Calculated properties

crystal  space group  case  method  remark  result
ordered Cs<sub>0.25</sub>Na<sub>0.75</sub>Li<sub>3</sub>GeO<sub>4</sub>  I4/m, tetragonal  conduction electrons  HSE06 with spin–orbit coupling  -  absolute Seebeck coefficient S(T = 300 K) at doping level N = 1e+18 cm⁻³ -402 uV/K; absolute Seebeck coefficient S(T = 300 K) at doping level N = 1e+19 cm⁻³ -212 uV/K; absolute Seebeck coefficient S(T = 300 K) at doping level N = 1e+20 cm⁻³ -68 uV/K
Li5SbO5  C2/m  electrons  r2SCAN with spin–orbit coupling  -  absolute Seebeck coefficient S(T = 300 K) at doping level N = 1e+18 cm⁻³ -418 uV/K; absolute Seebeck coefficient S(T = 300 K) at doping level N = 1e+19 cm⁻³ -227 uV/K; absolute Seebeck coefficient S(T = 300 K) at doping level N = 1e+20 cm⁻³ -76 uV/K
Ge<sub>2</sub>LaO<sub>7</sub>Sc  C2, monoclinic  holes  HSE06 with spin–orbit coupling  -  absolute Seebeck coefficient S(T = 300 K) at doping level N = 1e+18 cm⁻³ 674 uV/K; absolute Seebeck coefficient S(T = 300 K) at doping level N = 1e+19 cm⁻³ 476 uV/K; absolute Seebeck coefficient S(T = 300 K) at doping level N = 1e+20 cm⁻³ 282 uV/K; absolute Seebeck coefficient S(T = 300 K) at doping level N = 1e+21 cm⁻³ 118 uV/K
Se<sub>2</sub>Zr  R-3m, rhombohedral  holes  HSE06 with spin–orbit coupling  -  absolute Seebeck coefficient S(T = 300 K) at doping level N = 1e+18 cm⁻³ 400 uV/K; absolute Seebeck coefficient S(T = 300 K) at doping level N = 1e+19 cm⁻³ 216 uV/K; absolute Seebeck coefficient S(T = 300 K) at doping level N = 1e+20 cm⁻³ 101 uV/K; absolute Seebeck coefficient S(T = 300 K) at doping level N = 1e+21 cm⁻³ 28 uV/K
TbPdAs  Pnma  holes  r2SCAN with spin–orbit coupling  The undoped crystal's own electrons and holes change the coefficient by 10 μV/K or more up to 10¹⁹ per cm³ at 300 K, up to 10²⁰ at 600 K and up to 10²⁰ at 900 K, and the second set's often at heavier doping and lower temperature too. Those values, of which some even have their sign reversed, hang on the overlap, and on giving electrons and holes the same relaxation time. r2SCAN can close a real gap. In the DFT code and without spin-orbit coupling, HSE06 gives these bands no gap  absolute Seebeck coefficient S(T = 300 K) at doping level N = 1e+18 cm⁻³ 13 uV/K; absolute Seebeck coefficient S(T = 300 K) at doping level N = 1e+19 cm⁻³ 69 uV/K; absolute Seebeck coefficient S(T = 300 K) at doping level N = 1e+20 cm⁻³ 54 uV/K
AgSeTl  Pnma, orthorhombic  conduction electrons  HSE06 with spin–orbit coupling  -  absolute Seebeck coefficient S(T = 300 K) at doping level N = 1e+18 cm⁻³ -402 uV/K; absolute Seebeck coefficient S(T = 300 K) at doping level N = 1e+19 cm⁻³ -218 uV/K; absolute Seebeck coefficient S(T = 300 K) at doping level N = 1e+20 cm⁻³ -91 uV/K; absolute Seebeck coefficient S(T = 300 K) at doping level N = 1e+21 cm⁻³ -40 uV/K
O<sub>4</sub>ScTa  C2/c, monoclinic  conduction electrons  r2SCAN with spin–orbit coupling  -  absolute Seebeck coefficient S(T = 300 K) at doping level N = 1e+18 cm⁻³ -613 uV/K; absolute Seebeck coefficient S(T = 300 K) at doping level N = 1e+19 cm⁻³ -415 uV/K; absolute Seebeck coefficient S(T = 300 K) at doping level N = 1e+20 cm⁻³ -224 uV/K; absolute Seebeck coefficient S(T = 300 K) at doping level N = 1e+21 cm⁻³ -93 uV/K
SiTe  Cmc21  electrons  HSE06 with spin–orbit coupling  -  absolute Seebeck coefficient S(T = 300 K) at doping level N = 1e+18 cm⁻³ -418 uV/K; absolute Seebeck coefficient S(T = 300 K) at doping level N = 1e+19 cm⁻³ -227 uV/K; absolute Seebeck coefficient S(T = 300 K) at doping level N = 1e+20 cm⁻³ -74 uV/K; absolute Seebeck coefficient S(T = 300 K) at doping level N = 1e+21 cm⁻³ -29 uV/K
wurtzite-derived Mg<sub>2</sub>N<sub>3</sub>Sb  -  holes  r2SCAN with spin–orbit coupling  -  absolute Seebeck coefficient S(T = 300 K) at doping level N = 1e+18 cm⁻³ 572 uV/K; absolute Seebeck coefficient S(T = 300 K) at doping level N = 1e+19 cm⁻³ 376 uV/K; absolute Seebeck coefficient S(T = 300 K) at doping level N = 1e+20 cm⁻³ 191 uV/K; absolute Seebeck coefficient S(T = 300 K) at doping level N = 1e+21 cm⁻³ 87 uV/K
BrCl  Cmcm, orthorhombic  conduction electrons  r2SCAN with spin–orbit coupling  -  absolute Seebeck coefficient S(T = 300 K) at doping level N = 1e+18 cm⁻³ -671 uV/K; absolute Seebeck coefficient S(T = 300 K) at doping level N = 1e+19 cm⁻³ -474 uV/K; absolute Seebeck coefficient S(T = 300 K) at doping level N = 1e+20 cm⁻³ -285 uV/K; absolute Seebeck coefficient S(T = 300 K) at doping level N = 1e+21 cm⁻³ -142 uV/K
wurtz-stannite Ag<sub>2</sub>CdS<sub>4</sub>Si  -  holes  HSE06 with spin–orbit coupling  -  absolute Seebeck coefficient S(T = 300 K) at doping level N = 1e+18 cm⁻³ 512 uV/K; absolute Seebeck coefficient S(T = 300 K) at doping level N = 1e+19 cm⁻³ 316 uV/K; absolute Seebeck coefficient S(T = 300 K) at doping level N = 1e+20 cm⁻³ 143 uV/K; absolute Seebeck coefficient S(T = 300 K) at doping level N = 1e+21 cm⁻³ 53 uV/K
Cl<sub>2</sub>Hg<sub>3</sub>Te<sub>2</sub>  I2<sub>1</sub>3, cubic  holes  r2SCAN with spin–orbit coupling  -  absolute Seebeck coefficient S(T = 300 K) at doping level N = 1e+18 cm⁻³ 743 uV/K; absolute Seebeck coefficient S(T = 300 K) at doping level N = 1e+19 cm⁻³ 544 uV/K; absolute Seebeck coefficient S(T = 300 K) at doping level N = 1e+20 cm⁻³ 347 uV/K; absolute Seebeck coefficient S(T = 300 K) at doping level N = 1e+21 cm⁻³ 157 uV/K
O<sub>7</sub>Pt<sub>2</sub>Sc<sub>2</sub>  Fd-3m, cubic  holes  r2SCAN with spin–orbit coupling  -  absolute Seebeck coefficient S(T = 300 K) at doping level N = 1e+18 cm⁻³ 751 uV/K; absolute Seebeck coefficient S(T = 300 K) at doping level N = 1e+19 cm⁻³ 553 uV/K; absolute Seebeck coefficient S(T = 300 K) at doping level N = 1e+20 cm⁻³ 355 uV/K; absolute Seebeck coefficient S(T = 300 K) at doping level N = 1e+21 cm⁻³ 164 uV/K
BiGaO<sub>3</sub>  P4mm, tetragonal  holes  HSE06 with spin–orbit coupling  -  absolute Seebeck coefficient S(T = 300 K) at doping level N = 1e+18 cm⁻³ 550 uV/K; absolute Seebeck coefficient S(T = 300 K) at doping level N = 1e+19 cm⁻³ 353 uV/K; absolute Seebeck coefficient S(T = 300 K) at doping level N = 1e+20 cm⁻³ 167 uV/K; absolute Seebeck coefficient S(T = 300 K) at doping level N = 1e+21 cm⁻³ 55 uV/K
BaAg2GeS4  I-42m  holes  r2SCAN with spin–orbit coupling  -  absolute Seebeck coefficient S(T = 300 K) at doping level N = 1e+18 cm⁻³ 425 uV/K; absolute Seebeck coefficient S(T = 300 K) at doping level N = 1e+19 cm⁻³ 233 uV/K; absolute Seebeck coefficient S(T = 300 K) at doping level N = 1e+20 cm⁻³ 80 uV/K; absolute Seebeck coefficient S(T = 300 K) at doping level N = 1e+21 cm⁻³ 44 uV/K
ordered GaSb<sub>0.75</sub>As<sub>0.25</sub>  I-42m, tetragonal  holes  r2SCAN with spin–orbit coupling  The undoped crystal's own electrons and holes change the coefficient by 10 μV/K or more up to 10¹⁸ per cm³ at 600 K and up to 10¹⁹ at 900 K, and the second set's often at heavier doping and lower temperature too. Those values, of which some even have their sign reversed, hang on the gap, and on giving electrons and holes the same relaxation time. r2SCAN usually makes a gap too narrow. HSE06 gives these bands a gap of 0.73 eV  absolute Seebeck coefficient S(T = 300 K) at doping level N = 1e+18 cm⁻³ 394 uV/K; absolute Seebeck coefficient S(T = 300 K) at doping level N = 1e+19 cm⁻³ 207 uV/K; absolute Seebeck coefficient S(T = 300 K) at doping level N = 1e+20 cm⁻³ 72 uV/K
O<sub>3</sub>PbZr  Cm, monoclinic  holes  r2SCAN with spin–orbit coupling  -  absolute Seebeck coefficient S(T = 300 K) at doping level N = 1e+18 cm⁻³ 504 uV/K; absolute Seebeck coefficient S(T = 300 K) at doping level N = 1e+19 cm⁻³ 312 uV/K; absolute Seebeck coefficient S(T = 300 K) at doping level N = 1e+20 cm⁻³ 156 uV/K; absolute Seebeck coefficient S(T = 300 K) at doping level N = 1e+21 cm⁻³ 63 uV/K
AuSrTe<sub>3</sub>Y  P2<sub>1</sub>/m, monoclinic  holes  r2SCAN with spin–orbit coupling  The undoped crystal's own electrons and holes change the coefficient by 10 μV/K or more up to 10¹⁸ per cm³ at 600 K and up to 10¹⁹ at 900 K, and the second set's often at heavier doping and lower temperature too. Those values hang on the gap, and on giving electrons and holes the same relaxation time. r2SCAN usually makes a gap too narrow. HSE06 gives these bands a gap of 0.79 eV  absolute Seebeck coefficient S(T = 300 K) at doping level N = 1e+18 cm⁻³ 400 uV/K; absolute Seebeck coefficient S(T = 300 K) at doping level N = 1e+19 cm⁻³ 213 uV/K; absolute Seebeck coefficient S(T = 300 K) at doping level N = 1e+20 cm⁻³ 80 uV/K; absolute Seebeck coefficient S(T = 300 K) at doping level N = 1e+21 cm⁻³ 14 uV/K
KC6O3NH2Cl2  P-1  holes  r2SCAN with spin–orbit coupling  -  absolute Seebeck coefficient S(T = 300 K) at doping level N = 1e+18 cm⁻³ 634 uV/K; absolute Seebeck coefficient S(T = 300 K) at doping level N = 1e+19 cm⁻³ 436 uV/K; absolute Seebeck coefficient S(T = 300 K) at doping level N = 1e+20 cm⁻³ 238 uV/K; absolute Seebeck coefficient S(T = 300 K) at doping level N = 1e+21 cm⁻³ 59 uV/K
MgSiO3  Pbcn  electrons  r2SCAN with spin–orbit coupling  -  absolute Seebeck coefficient S(T = 300 K) at doping level N = 1e+18 cm⁻³ -389 uV/K; absolute Seebeck coefficient S(T = 300 K) at doping level N = 1e+19 cm⁻³ -199 uV/K; absolute Seebeck coefficient S(T = 300 K) at doping level N = 1e+20 cm⁻³ -61 uV/K
glauberite CaNa<sub>2</sub>O<sub>8</sub>S<sub>2</sub>  -  conduction electrons  HSE06 with spin–orbit coupling  -  absolute Seebeck coefficient S(T = 300 K) at doping level N = 1e+18 cm⁻³ -412 uV/K; absolute Seebeck coefficient S(T = 300 K) at doping level N = 1e+19 cm⁻³ -221 uV/K; absolute Seebeck coefficient S(T = 300 K) at doping level N = 1e+20 cm⁻³ -72 uV/K
Cl<sub>3</sub>Er  C2/m, monoclinic  holes  r2SCAN with spin–orbit coupling  -  absolute Seebeck coefficient S(T = 300 K) at doping level N = 1e+18 cm⁻³ 621 uV/K; absolute Seebeck coefficient S(T = 300 K) at doping level N = 1e+19 cm⁻³ 423 uV/K; absolute Seebeck coefficient S(T = 300 K) at doping level N = 1e+20 cm⁻³ 232 uV/K; absolute Seebeck coefficient S(T = 300 K) at doping level N = 1e+21 cm⁻³ 83 uV/K
MgNa<sub>4</sub>Se<sub>6</sub>Si<sub>2</sub>  C2, monoclinic  conduction electrons  r2SCAN with spin–orbit coupling  -  absolute Seebeck coefficient S(T = 300 K) at doping level N = 1e+18 cm⁻³ -538 uV/K; absolute Seebeck coefficient S(T = 300 K) at doping level N = 1e+19 cm⁻³ -344 uV/K; absolute Seebeck coefficient S(T = 300 K) at doping level N = 1e+20 cm⁻³ -175 uV/K; absolute Seebeck coefficient S(T = 300 K) at doping level N = 1e+21 cm⁻³ -62 uV/K
RbPbPS4  P212121  holes  HSE06 with spin–orbit coupling  -  absolute Seebeck coefficient S(T = 300 K) at doping level N = 1e+18 cm⁻³ 699 uV/K; absolute Seebeck coefficient S(T = 300 K) at doping level N = 1e+19 cm⁻³ 501 uV/K; absolute Seebeck coefficient S(T = 300 K) at doping level N = 1e+20 cm⁻³ 303 uV/K; absolute Seebeck coefficient S(T = 300 K) at doping level N = 1e+21 cm⁻³ 109 uV/K
ordered BaTe<sub>0.2</sub>Se<sub>0.8</sub>  Immm, orthorhombic  conduction electrons  r2SCAN with spin–orbit coupling  -  absolute Seebeck coefficient S(T = 300 K) at doping level N = 1e+18 cm⁻³ -495 uV/K; absolute Seebeck coefficient S(T = 300 K) at doping level N = 1e+19 cm⁻³ -299 uV/K; absolute Seebeck coefficient S(T = 300 K) at doping level N = 1e+20 cm⁻³ -123 uV/K; absolute Seebeck coefficient S(T = 300 K) at doping level N = 1e+21 cm⁻³ -35 uV/K
LiCa4B3N6  Im-3m  holes  r2SCAN with spin–orbit coupling  -  absolute Seebeck coefficient S(T = 300 K) at doping level N = 1e+18 cm⁻³ 564 uV/K; absolute Seebeck coefficient S(T = 300 K) at doping level N = 1e+19 cm⁻³ 367 uV/K; absolute Seebeck coefficient S(T = 300 K) at doping level N = 1e+20 cm⁻³ 181 uV/K; absolute Seebeck coefficient S(T = 300 K) at doping level N = 1e+21 cm⁻³ 54 uV/K
Rb<sub>2</sub>Mg(H<sub>2</sub>P<sub>2</sub>O<sub>7</sub>)<sub>2</sub>·2H<sub>2</sub>O  P-1, triclinic  conduction electrons  r2SCAN with spin–orbit coupling  -  absolute Seebeck coefficient S(T = 300 K) at doping level N = 1e+18 cm⁻³ -408 uV/K; absolute Seebeck coefficient S(T = 300 K) at doping level N = 1e+19 cm⁻³ -217 uV/K; absolute Seebeck coefficient S(T = 300 K) at doping level N = 1e+20 cm⁻³ -70 uV/K
ilmenite-type CdGeO<sub>3</sub>  -  conduction electrons  r2SCAN with spin–orbit coupling  -  absolute Seebeck coefficient S(T = 300 K) at doping level N = 1e+18 cm⁻³ -305 uV/K; absolute Seebeck coefficient S(T = 300 K) at doping level N = 1e+19 cm⁻³ -129 uV/K; absolute Seebeck coefficient S(T = 300 K) at doping level N = 1e+20 cm⁻³ -34 uV/K
CdCu<sub>2</sub>GeS<sub>2</sub>Se<sub>2</sub>  C2, monoclinic  holes  r2SCAN with spin–orbit coupling  The undoped crystal's own electrons and holes change the coefficient by 10 μV/K or more up to 10¹⁸ per cm³ at 600 K and up to 10¹⁹ at 900 K, and the second set's often at heavier doping and lower temperature too. Those values, of which some even have their sign reversed, hang on the gap, and on giving electrons and holes the same relaxation time. r2SCAN usually makes a gap too narrow. HSE06 gives these bands a gap of 1.18 eV  absolute Seebeck coefficient S(T = 300 K) at doping level N = 1e+18 cm⁻³ 562 uV/K; absolute Seebeck coefficient S(T = 300 K) at doping level N = 1e+19 cm⁻³ 368 uV/K; absolute Seebeck coefficient S(T = 300 K) at doping level N = 1e+20 cm⁻³ 196 uV/K; absolute Seebeck coefficient S(T = 300 K) at doping level N = 1e+21 cm⁻³ 69 uV/K
Cu<sub>2</sub>S<sub>4</sub>TaTl  Ama2, orthorhombic  conduction electrons  r2SCAN with spin–orbit coupling  -  absolute Seebeck coefficient S(T = 300 K) at doping level N = 1e+18 cm⁻³ -579 uV/K; absolute Seebeck coefficient S(T = 300 K) at doping level N = 1e+19 cm⁻³ -382 uV/K; absolute Seebeck coefficient S(T = 300 K) at doping level N = 1e+20 cm⁻³ -195 uV/K; absolute Seebeck coefficient S(T = 300 K) at doping level N = 1e+21 cm⁻³ -76 uV/K
tetragonal BaO<sub>4</sub>W  -  conduction electrons  r2SCAN with spin–orbit coupling  -  absolute Seebeck coefficient S(T = 300 K) at doping level N = 1e+18 cm⁻³ -706 uV/K; absolute Seebeck coefficient S(T = 300 K) at doping level N = 1e+19 cm⁻³ -508 uV/K; absolute Seebeck coefficient S(T = 300 K) at doping level N = 1e+20 cm⁻³ -315 uV/K; absolute Seebeck coefficient S(T = 300 K) at doping level N = 1e+21 cm⁻³ -148 uV/K
B<sub>2</sub>Ir<sub>6</sub>Sn<sub>5</sub>  P-62m, hexagonal  holes  HSE06 with spin–orbit coupling  -  absolute Seebeck coefficient S(T = 300 K) at doping level N = 1e+18 cm⁻³ -1 uV/K; absolute Seebeck coefficient S(T = 300 K) at doping level N = 1e+19 cm⁻³ -1 uV/K; absolute Seebeck coefficient S(T = 300 K) at doping level N = 1e+20 cm⁻³ 0 uV/K; absolute Seebeck coefficient S(T = 300 K) at doping level N = 1e+21 cm⁻³ 8 uV/K